Relaxed structures from a DFT study of these cases:
- an O vacancy with added F near the interface of Al2O3 on cation-terminated In0.5Ga0.5As(001)
- an O vacancy near the interface of Al2O3 on cation-terminated In0.5Ga0.5As(001)

They can include metastable forms and reference structures, such as a clean host or a free molecule. Learned potentials proposed many of the starting structures, and made any amorphous part.

A periodic cell (Al58As48FGa28H2In28O97, charge +1), relaxed in r2SCAN:
262
Lattice="11.849 0 0 0 11.7451 0 0.4268 0.5867 31.418" pbc="T T T"
In 6.552 5.612 0.037
In 0.491 0.083 0.105
Ga 9.093 3.098 0.081
O 7.914 10.609 0.12
Ga 2.682 3.292 0.239
In 11.448 6.6 0.306
In 6.155 0.061 0.436
Ga 8.997 9.277 0.85
Ga 2.941 9.171 0.893
As 4.395 4.738 1.513
As 7.658 1.807 1.662
As 10.263 4.691 1.651
As 7.556 7.474 1.748
As 1.706 1.674 1.839
As 1.568 7.473 1.852
As 10.564 10.777 1.904
As 4.459 10.645 2.015
In 0.071 3.231 3.126
In 5.943 3.279 3.084
Ga 9.043 0.38 3.237
Ga 3.13 6.088 3.2
Ga 8.909 6.08 3.244
In 6.034 8.977 3.295
In 0.107 9.123 3.342
Ga 3.041 0.362 3.407
As 1.711 4.649 4.644
As 7.663 10.56 4.64
As 4.487 1.819 4.734
As 10.334 1.859 4.72
As 7.542 4.648 4.696
As 4.36 7.61 4.735
As 10.315 7.583 4.688
As 1.713 10.569 4.803
In 6.067 0.273 6.149
In 0.124 6.148 6.127
Ga 8.987 9.099 6.147
In 11.919 0.339 6.172
Ga 3.066 3.243 6.172
Ga 8.952 3.259 6.186
In 6.006 6.164 6.176
Ga 3.057 9.105 6.234
As 1.694 1.788 7.644
As 7.624 1.769 7.649
As 10.346 4.718 7.63
As 7.604 7.66 7.631
As 4.442 10.588 7.648
As 10.334 10.583 7.625
As 4.41 4.709 7.653
As 1.676 7.629 7.65
Ga 3.062 0.315 9.096
Ga 8.99 0.31 9.105
In 11.933 3.248 9.116
In 6.033 3.256 9.107
Ga 3.052 6.177 9.101
Ga 8.994 6.204 9.082
In 6.013 9.115 9.127
In 11.923 9.117 9.097
As 4.433 1.788 10.56
As 10.35 1.772 10.601
As 1.669 4.753 10.573
As 7.631 4.755 10.571
As 4.416 7.621 10.587
As 10.339 7.652 10.588
As 1.672 10.595 10.557
As 7.618 10.599 10.57
In 6.06 0.359 12.035
Ga 3.062 3.283 11.972
Ga 9 3.298 12.032
Ga 3.013 9.095 11.99
Ga 8.961 9.125 12.024
In 11.938 0.29 12.08
In 6.056 6.212 12.085
In 11.947 6.212 12.083
As 1.719 1.839 13.439
As 4.416 10.559 13.381
As 7.645 1.858 13.51
As 4.425 4.713 13.488
As 10.29 10.556 13.527
As 10.359 4.743 13.563
As 1.647 7.723 13.579
As 7.628 7.719 13.582
Ga 3.09 0.304 14.776
Ga 3.076 6.207 14.911
Ga 9.003 0.374 14.953
In 5.955 3.214 14.999
In 11.998 3.254 14.985
Ga 8.995 6.227 15.031
In 6.017 9.277 14.976
In 11.772 9.075 15.099
As 1.582 10.772 16.246
As 4.527 1.491 16.369
As 10.488 1.685 16.431
As 1.824 4.709 16.406
As 7.629 4.683 16.415
As 4.433 7.71 16.401
As 7.43 10.935 16.462
As 10.289 7.58 16.748
Ga 2.752 9.091 17.505
Ga 3.086 2.934 17.616
In 6.28 6.459 17.711
Ga 8.695 9.322 17.701
Ga 9.117 3.187 17.762
In 0.452 0.563 18.082
In 0.401 6.109 18.087
O 1.467 7.905 18.21
F 7.391 8.119 18.384
In 6.057 0.599 18.512
O 1.618 2.248 18.625
O 8.125 1.918 18.685
H 9.973 4.135 18.676
O 4.379 3.317 18.909
O 2.601 10 19.163
O 8.577 10.304 19.343
O 4.053 0.755 19.569
O 3.5 5.891 19.596
Al 1.173 8.752 19.716
O 0.739 4.792 19.78
Al 4.8 4.785 19.774
O 6.168 5.961 19.754
O 5.58 10.366 19.805
O 11.369 9.425 19.869
O 11.57 11.886 19.991
Al 1.21 3.123 20.084
Al 3.853 10.829 20.128
Al 10.152 10.752 20.181
Al 8.285 1.74 20.411
O 11.902 7.205 20.546
O 6.537 1.402 20.602
Al 4.372 2.231 20.561
Al 7.141 10.004 20.552
O 11.523 2.625 20.821
Al 3.178 6.793 20.99
O 2.355 8.305 20.996
O 9.465 0.592 21.143
O 2.727 3.119 21.123
O 5.365 3.744 21.099
Al 0.464 5.697 21.25
O 8.64 3.285 21.33
Al 6.27 6.818 21.334
O 7.208 8.348 21.31
Al 10.963 8.474 21.428
O 9.573 9.722 21.58
Al 11.446 0.953 21.668
O 3.145 10.668 21.833
Al 10.367 3.408 21.936
Al 6.934 3.797 21.933
O 2.114 5.733 22.046
O 4.617 6.924 21.995
O 7.28 11.113 21.967
O 4.43 1.186 22.114
O 10.985 5.036 22.235
O 1.307 1.041 22.339
Al 6.151 0.771 22.359
O 7.001 5.533 22.354
O 9.883 7.451 22.486
Al 2.193 9.261 22.505
Al 2.842 4.136 22.581
Al 8.482 8.571 22.638
O 0.371 9.095 22.551
Al 2.942 0.458 22.765
Al 9.063 11.293 22.788
O 6.737 2.458 23.031
O 10.952 11.459 22.993
O 10.979 2.323 23.209
O 4.19 4.709 23.546
Al 10.266 6.104 23.547
O 1.475 3.769 23.664
Al 3.831 6.557 23.745
O 2.933 8.109 23.669
Al 1.045 2.04 23.822
O 8.86 1.006 23.862
O 7.602 7.672 23.932
O 8.71 9.886 23.861
Al 11.856 10.25 23.873
Al 7.249 5.984 24.078
O 1.815 10.321 24.143
O 8.951 5.162 24.23
O 2.806 1.362 24.309
O 6.196 12.11 24.256
Al 7.358 1.667 24.453
O 11.757 6.401 24.476
O 5.289 6.717 24.736
Al 1.133 5.136 24.803
Al 10.278 1.606 24.873
Al 2.435 8.969 25.145
O 12.067 1.366 25.203
Al 4.986 4.676 25.21
O 6.765 4.67 25.151
O 2.683 5.841 25.209
Al 8.196 8.887 25.213
O 11.069 9.545 25.282
O 6.366 9.498 25.414
O 9.509 7.524 25.585
Al 8.529 4.076 25.68
O 10.246 3.309 25.767
Al 11.427 7.778 25.777
Al 6.074 11.197 25.781
Al 3.697 1.462 25.855
O 7.854 2.427 25.911
O 4.588 3.043 25.92
Al 5.418 8.104 25.903
O 1.022 4.283 26.345
O 1.285 8.268 26.254
O 3.761 8.685 26.255
O 9.744 12.19 26.25
O 4.567 11.782 26.447
Al 10.291 10.474 26.736
Al 0.736 1.004 26.826
O 8.609 9.645 26.781
O 4.529 5.345 26.911
Al 2.633 5.051 27.043
O 2.389 1.462 27.085
Al 11.397 3.619 27.11
O 11.159 6.522 27.086
Al 9.394 6.597 27.086
O 6.584 7.413 27.086
O 12.101 11.14 27.101
O 8.685 5.004 27.215
O 6.939 12.001 27.155
Al 8.445 1.236 27.326
Al 2.627 8.043 27.642
Al 4.863 3.634 27.714
O 11.54 2.011 27.86
O 1.933 6.397 27.995
Al 7.636 8.776 28.099
O 3.115 3.757 28.207
Al 5.594 6.303 28.158
O 10.85 9.383 28.22
Al 5.444 12.06 28.328
O 4.923 2.042 28.399
O 8.656 2.632 28.449
O 6.239 4.592 28.486
Al 12.125 6.149 28.487
O 8.878 7.404 28.503
O 4.174 7.51 28.47
O 6.069 9.659 28.467
Al 0.392 10.343 28.639
Al 3.09 1.901 28.732
Al 7.975 4.194 28.711
O 11.734 4.44 28.704
O 1.99 9.473 28.718
O 9.265 12.021 28.795
O 3.733 11.851 29.1
Al 10.645 1.282 29.249
Al 10.014 8.427 29.487
Al 5.208 8.53 29.474
O 8.463 9.463 29.556
O 11.455 7.141 29.708
O 6.23 7.095 29.753
Al 3.053 10.444 29.781
Al 8.104 11.133 29.784
O 11.787 11.683 29.755
O 6.544 11.998 29.805
O 1.72 2.068 29.891
Al 0.642 3.476 30.027
O 8.331 4.715 30.417
O 10.886 2.606 30.546
O 4.205 9.362 30.619
H 4.138 3.218 30.68
O 1.502 4.602 31.049
O 10.492 8.803 31.193
O 2.179 10.774 31.264

A periodic cell (Al58As48FGa28H2In28O97, net moment 1 μB), relaxed in r2SCAN:
262
Lattice="11.849 0 0 0 11.7451 0 0.4268 0.5867 31.418" pbc="T T T"
In 6.54 5.63 0.022
In 0.471 0.115 0.06
Ga 9.109 3.137 0.103
O 7.893 10.599 0.13
Ga 2.674 3.312 0.243
In 11.443 6.608 0.274
In 6.148 0.066 0.456
Ga 2.922 9.175 0.862
Ga 8.99 9.28 0.853
As 4.399 4.742 1.517
As 7.664 1.814 1.661
As 10.274 4.714 1.663
As 7.551 7.471 1.748
As 1.695 1.669 1.827
As 1.564 7.47 1.83
As 10.565 10.781 1.889
As 4.441 10.634 2.008
In 0.068 3.222 3.125
In 5.941 3.272 3.081
Ga 9.038 0.369 3.228
Ga 3.123 6.086 3.191
Ga 8.902 6.078 3.247
In 6.019 8.967 3.287
In 0.101 9.117 3.322
Ga 3.025 0.352 3.397
As 1.71 4.638 4.636
As 7.656 10.544 4.628
As 4.481 1.801 4.721
As 10.329 1.843 4.717
As 7.541 4.632 4.696
As 4.355 7.594 4.733
As 10.317 7.572 4.679
As 1.707 10.55 4.796
In 6.055 0.247 6.138
In 0.117 6.128 6.123
Ga 8.98 9.077 6.133
In 11.909 0.313 6.166
Ga 3.059 3.22 6.161
Ga 8.943 3.231 6.188
In 5.997 6.139 6.174
Ga 3.049 9.083 6.232
As 7.613 1.729 7.646
As 1.691 1.758 7.63
As 4.404 4.675 7.644
As 10.346 4.687 7.622
As 1.674 7.601 7.648
As 7.604 7.634 7.617
As 10.33 10.544 7.613
As 4.439 10.559 7.644
Ga 3.05 0.279 9.09
Ga 8.982 0.257 9.097
In 6.012 3.209 9.106
In 11.928 3.207 9.11
Ga 3.047 6.137 9.098
Ga 8.989 6.17 9.069
In 6.012 9.08 9.122
In 11.916 9.081 9.099
As 7.628 4.709 10.54
As 4.408 1.743 10.565
As 10.351 1.707 10.576
As 1.664 4.707 10.566
As 4.421 7.576 10.573
As 10.344 7.597 10.581
As 7.623 10.541 10.576
As 1.664 10.56 10.554
In 6.046 0.303 12.024
Ga 3.029 3.229 11.991
Ga 9 3.239 11.986
Ga 3.012 9.046 11.973
Ga 8.974 9.057 12.037
In 11.928 0.243 12.094
In 6.057 6.152 12.071
In 11.943 6.152 12.092
As 4.415 10.496 13.366
As 1.662 1.817 13.481
As 7.625 1.837 13.463
As 10.365 4.632 13.535
As 4.418 4.661 13.474
As 10.305 10.486 13.537
As 7.674 7.585 13.576
As 1.665 7.662 13.559
Ga 3.074 12.004 14.739
Ga 8.96 0.334 14.888
Ga 3.05 6.118 14.914
In 6.043 9.15 14.903
In 5.956 3.187 14.993
In 11.951 3.231 15.103
Ga 9.044 6.064 15.062
In 11.782 8.96 15.118
As 1.598 10.707 16.196
As 4.485 1.475 16.324
As 7.44 10.814 16.337
As 4.49 7.603 16.357
As 10.372 1.608 16.489
As 7.654 4.523 16.509
As 1.789 4.719 16.488
As 10.322 7.418 16.735
Ga 2.88 9.073 17.412
Ga 9.324 9.695 17.401
Ga 3.068 2.913 17.623
In 6.31 6.354 17.73
In 0.402 0.468 18.022
Ga 8.892 2.831 18.008
O 1.527 8 18.155
In 6.071 0.451 18.279
In 0.45 6.195 18.261
F 7.205 8.196 18.461
O 1.618 2.125 18.573
O 7.87 1.505 18.929
O 4.353 3.339 18.934
H 9.643 3.733 19.023
O 2.807 10.031 19.092
O 8.739 10.192 19.181
O 3.418 6.043 19.499
O 4.333 0.716 19.6
Al 1.355 8.973 19.596
O 0.754 4.648 19.743
O 5.726 10.268 19.668
Al 4.603 4.84 19.789
O 6.104 5.839 19.766
Al 7.238 9.376 19.779
O 11.512 9.359 19.852
O 11.691 11.786 19.982
Al 1.171 2.974 20.052
Al 4.04 10.8 20.139
Al 10.225 10.675 20.167
O 11.827 6.99 20.477
Al 4.392 2.257 20.576
Al 8.043 1.484 20.749
O 11.492 2.527 20.814
O 6.301 2.207 20.894
Al 3.139 6.828 20.985
O 2.298 8.331 20.951
O 9.608 0.516 21.132
O 2.624 2.95 21.075
Al 0.498 5.533 21.231
O 7.249 8.226 21.162
Al 6.24 6.729 21.339
O 4.788 4.033 21.371
Al 11.036 8.357 21.35
O 9.63 9.574 21.447
O 8.594 3.111 21.498
Al 11.458 0.88 21.652
O 3.22 10.631 21.801
Al 10.325 3.305 21.936
Al 6.742 3.696 21.903
O 7.372 11.923 21.912
O 2.165 5.673 21.979
O 4.596 6.947 21.973
O 4.331 1.213 22.172
O 10.999 4.925 22.221
O 6.966 5.451 22.339
O 1.286 0.941 22.393
Al 3.098 4.091 22.431
O 9.922 7.402 22.468
Al 8.527 8.569 22.499
O 0.372 9.062 22.533
Al 2.189 9.259 22.47
Al 6.015 1.094 22.603
Al 9.011 11.497 22.814
Al 2.905 12.115 22.824
O 10.895 11.458 23.047
O 11.042 2.324 23.238
O 6.55 2.703 23.353
Al 10.317 6.037 23.481
O 1.637 3.759 23.604
O 2.917 8.109 23.634
O 4.192 4.761 23.688
O 8.569 9.974 23.68
Al 1.083 2.071 23.798
Al 3.838 6.567 23.797
O 7.624 7.694 23.818
Al 11.84 10.235 23.826
O 8.858 1.178 23.947
Al 7.313 5.99 24.029
O 1.826 10.344 24.073
O 8.986 5.177 24.226
O 6.195 0.464 24.37
O 2.83 1.299 24.361
O 11.785 6.368 24.437
Al 7.352 1.785 24.603
Al 1.214 5.114 24.729
O 5.306 6.809 24.737
Al 10.342 1.676 24.89
Al 8.193 8.939 25.1
Al 2.432 8.986 25.099
O 12.121 1.456 25.232
Al 5.069 4.667 25.239
O 6.833 4.791 25.237
O 11.045 9.554 25.238
O 2.663 5.944 25.251
O 6.374 9.542 25.391
O 9.49 7.562 25.55
Al 8.566 4.142 25.703
Al 11.429 7.772 25.704
O 10.264 3.356 25.774
Al 6.1 11.225 25.847
Al 3.724 1.469 25.885
Al 5.418 8.157 25.899
O 4.659 3.034 25.96
O 7.852 2.524 26.071
O 1.271 8.315 26.211
O 3.754 8.759 26.222
O 9.773 0.495 26.264
O 1.062 4.305 26.307
O 4.596 11.803 26.536
O 8.611 9.697 26.696
Al 10.306 10.505 26.699
Al 0.767 1.048 26.841
O 4.563 5.362 26.907
Al 2.649 5.107 27.021
O 11.163 6.568 27.05
O 2.421 1.492 27.123
Al 11.444 3.664 27.085
Al 9.398 6.649 27.055
O 6.595 7.47 27.084
O 12.12 11.174 27.061
O 6.97 12.048 27.198
O 8.752 5.035 27.252
Al 8.484 1.27 27.361
Al 2.622 8.096 27.601
Al 4.888 3.662 27.732
O 11.572 2.068 27.866
O 1.941 6.452 27.983
Al 7.648 8.834 28.036
Al 5.625 6.329 28.132
O 3.134 3.81 28.207
O 10.839 9.45 28.211
Al 12.13 6.204 28.448
O 4.187 7.558 28.411
O 6.072 9.709 28.44
Al 5.438 12.098 28.352
O 4.94 2.088 28.462
O 8.84 2.656 28.537
O 6.299 4.608 28.473
O 8.882 7.459 28.467
Al 12.227 10.417 28.622
Al 8.044 4.212 28.72
O 11.769 4.493 28.683
O 1.976 9.524 28.69
Al 3.107 1.954 28.758
O 9.254 12.039 28.81
O 3.733 11.9 29.145
Al 10.565 1.419 29.222
Al 5.21 8.564 29.435
Al 10.008 8.471 29.462
O 8.45 9.496 29.523
O 6.205 7.112 29.748
O 11.45 7.181 29.68
O 11.76 11.775 29.718
Al 3.04 10.474 29.764
Al 8.093 11.155 29.788
O 6.538 12.026 29.829
O 1.739 2.131 29.913
Al 0.654 3.535 30.019
O 8.345 4.745 30.434
O 10.907 2.678 30.569
O 4.193 9.38 30.588
H 4.14 3.252 30.689
O 1.504 4.652 31.065
O 10.472 8.813 31.181
O 2.148 10.78 31.248

A periodic cell (Al58As48FGa28H2In28O97, net moment 1 μB), relaxed in r2SCAN:
262
Lattice="11.849 0 0 0 11.7451 0 0.4268 0.5867 31.418" pbc="T T T"
In 6.554 5.605 0.039
In 0.486 0.082 0.108
Ga 9.094 3.095 0.084
O 7.908 10.606 0.12
Ga 2.683 3.288 0.238
In 11.448 6.598 0.309
In 6.151 0.061 0.435
Ga 8.993 9.275 0.849
Ga 2.937 9.171 0.896
As 4.394 4.736 1.506
As 10.261 4.689 1.648
As 7.655 1.807 1.659
As 7.552 7.471 1.743
As 1.702 1.672 1.835
As 1.566 7.473 1.85
As 10.56 10.774 1.901
As 4.456 10.645 2.013
In 0.068 3.228 3.125
In 5.939 3.277 3.083
Ga 9.039 0.377 3.233
Ga 3.129 6.085 3.195
Ga 8.904 6.078 3.24
In 6.03 8.974 3.292
In 0.102 9.121 3.341
Ga 3.035 0.361 3.403
As 1.71 4.647 4.633
As 7.66 10.557 4.628
As 4.48 1.816 4.723
As 10.331 1.855 4.713
As 7.538 4.648 4.688
As 4.357 7.606 4.726
As 10.31 7.578 4.677
As 1.708 10.569 4.796
In 6.061 0.267 6.137
In 0.12 6.144 6.119
Ga 8.982 9.095 6.138
In 11.914 0.337 6.172
Ga 3.061 3.241 6.165
Ga 8.949 3.257 6.179
In 6.002 6.162 6.175
Ga 3.053 9.103 6.228
As 1.69 1.79 7.633
As 7.614 1.766 7.627
As 4.405 4.703 7.64
As 10.346 4.714 7.616
As 1.669 7.628 7.633
As 7.6 7.662 7.619
As 4.442 10.583 7.633
As 10.327 10.575 7.61
Ga 3.062 0.313 9.083
Ga 8.978 0.307 9.086
In 11.928 3.245 9.116
In 6.033 3.254 9.099
Ga 3.046 6.176 9.086
Ga 8.993 6.202 9.07
In 6.007 9.111 9.126
In 11.92 9.114 9.09
As 4.434 1.784 10.544
As 7.632 4.755 10.549
As 1.675 10.592 10.531
As 10.329 1.766 10.572
As 1.667 4.756 10.559
As 4.407 7.612 10.568
As 10.336 7.647 10.573
As 7.611 10.601 10.558
In 11.924 0.283 12.04
In 6.052 0.355 12.039
Ga 3.068 3.286 11.96
Ga 8.995 3.298 12.021
Ga 3.009 9.091 11.977
Ga 8.956 9.123 12.014
In 6.053 6.206 12.069
In 11.944 6.21 12.082
As 1.693 1.838 13.381
As 4.402 10.553 13.371
As 7.637 1.865 13.5
As 4.437 4.706 13.479
As 10.354 4.737 13.549
As 10.302 10.551 13.498
As 1.645 7.725 13.57
As 7.614 7.717 13.555
Ga 3.057 0.319 14.738
Ga 9.008 0.368 14.925
Ga 3.081 6.203 14.899
In 5.944 3.198 15.022
In 12.024 3.262 14.959
Ga 8.994 6.244 15.013
In 6.031 9.296 14.97
In 11.756 9.068 15.099
As 1.576 10.761 16.236
As 4.48 1.468 16.347
As 10.508 1.693 16.388
As 1.837 4.708 16.398
As 7.64 4.692 16.405
As 4.432 7.718 16.388
As 7.447 10.956 16.445
As 10.269 7.586 16.743
Ga 2.723 9.065 17.508
Ga 3.073 2.924 17.601
Ga 9.231 3.266 17.739
In 6.287 6.472 17.698
Ga 8.69 9.35 17.691
In 0.44 0.562 18.065
In 0.34 6.062 18.059
O 1.451 7.867 18.216
F 7.367 8.15 18.374
In 6.018 0.581 18.525
H 10.173 4.309 18.472
O 1.605 2.247 18.626
O 8.315 2.049 18.735
O 4.359 3.305 18.913
O 2.57 9.981 19.166
O 8.56 10.309 19.356
O 4.012 0.74 19.611
O 3.517 5.894 19.599
O 6.18 5.955 19.748
Al 1.156 8.717 19.721
O 0.767 4.792 19.801
Al 4.809 4.777 19.76
O 11.359 9.416 19.882
O 5.529 10.31 19.867
O 11.559 11.883 19.982
Al 1.206 3.118 20.088
Al 3.821 10.805 20.142
Al 10.142 10.745 20.179
Al 8.336 1.77 20.424
O 6.592 1.44 20.629
Al 4.347 2.234 20.561
O 11.908 7.212 20.583
Al 7.118 10.003 20.56
O 11.519 2.624 20.834
Al 3.192 6.798 20.988
O 2.355 8.303 21.009
O 2.718 3.11 21.137
O 5.353 3.746 21.1
O 9.482 0.593 21.175
Al 0.486 5.7 21.259
Al 6.277 6.813 21.326
O 7.218 8.341 21.317
O 8.661 3.304 21.381
Al 10.961 8.479 21.445
O 9.578 9.73 21.599
Al 11.44 0.943 21.663
Al 6.931 3.786 21.927
O 3.125 10.669 21.853
Al 10.382 3.417 21.961
O 4.627 6.93 22.001
O 7.278 11.109 21.978
O 4.443 1.196 22.121
O 2.137 5.739 22.063
O 1.301 1.039 22.343
O 11.009 5.041 22.253
Al 6.167 0.788 22.352
O 7.003 5.527 22.353
O 9.879 7.455 22.502
Al 2.185 9.259 22.516
Al 2.851 4.134 22.585
Al 8.478 8.577 22.645
O 0.367 9.1 22.571
Al 2.947 0.473 22.755
Al 9.062 11.296 22.795
O 10.953 11.469 23.026
O 6.726 2.479 23.06
O 10.989 2.332 23.232
O 4.195 4.71 23.554
Al 10.277 6.106 23.55
O 1.483 3.769 23.672
Al 3.834 6.556 23.734
O 2.931 8.106 23.681
Al 1.039 2.04 23.822
O 8.856 1.013 23.873
O 7.6 7.671 23.943
O 8.706 9.888 23.875
Al 11.856 10.253 23.893
Al 7.266 5.977 24.07
O 8.964 5.162 24.238
O 1.808 10.313 24.172
O 2.808 1.363 24.309
O 6.199 12.114 24.264
Al 7.354 1.674 24.464
O 11.761 6.404 24.491
O 5.277 6.716 24.746
Al 1.136 5.133 24.808
Al 10.284 1.598 24.872
O 12.073 1.368 25.214
Al 4.991 4.69 25.214
O 6.773 4.683 25.163
O 2.683 5.833 25.225
Al 8.194 8.884 25.221
Al 2.433 8.961 25.157
O 11.066 9.542 25.298
O 6.363 9.496 25.424
O 9.506 7.523 25.599
Al 8.53 4.075 25.684
O 10.241 3.302 25.777
Al 11.426 7.776 25.787
Al 6.076 11.199 25.781
Al 3.701 1.465 25.851
O 7.846 2.431 25.929
O 4.591 3.049 25.923
Al 5.415 8.101 25.906
O 1.284 8.262 26.27
O 3.759 8.682 26.269
O 9.745 12.188 26.256
O 1.017 4.282 26.351
O 4.571 11.788 26.454
Al 10.288 10.472 26.743
Al 0.741 1.002 26.833
O 8.606 9.643 26.792
O 4.533 5.347 26.922
Al 2.634 5.051 27.043
O 2.394 1.462 27.087
Al 11.395 3.614 27.113
O 11.158 6.519 27.096
Al 9.393 6.592 27.094
O 6.58 7.414 27.095
O 12.102 11.139 27.11
O 8.69 4.999 27.224
O 6.942 11.997 27.16
Al 8.446 1.234 27.328
Al 4.864 3.635 27.715
Al 2.626 8.038 27.652
O 11.543 2.008 27.868
O 1.934 6.391 28.006
Al 7.634 8.771 28.105
O 3.115 3.756 28.208
Al 5.594 6.301 28.165
O 10.849 9.381 28.228
Al 5.442 12.062 28.325
O 4.925 2.044 28.404
O 8.667 2.625 28.462
O 6.243 4.588 28.492
Al 12.125 6.142 28.492
O 8.876 7.398 28.511
O 4.172 7.507 28.484
O 6.07 9.657 28.479
Al 0.391 10.341 28.647
Al 3.092 1.902 28.733
Al 7.978 4.187 28.714
O 11.729 4.435 28.709
O 1.989 9.472 28.727
O 9.263 12.012 28.797
O 3.734 11.852 29.102
Al 10.638 1.281 29.251
Al 10.013 8.422 29.491
Al 5.208 8.527 29.482
O 8.462 9.458 29.563
O 11.454 7.137 29.712
O 6.231 7.093 29.758
Al 3.054 10.445 29.784
Al 8.098 11.128 29.784
O 11.781 11.682 29.76
O 6.541 11.999 29.805
O 1.721 2.064 29.89
Al 0.641 3.471 30.027
O 8.333 4.712 30.419
O 10.887 2.601 30.551
O 4.204 9.363 30.623
H 4.136 3.21 30.679
O 1.503 4.599 31.045
O 10.492 8.8 31.196
O 2.178 10.776 31.265
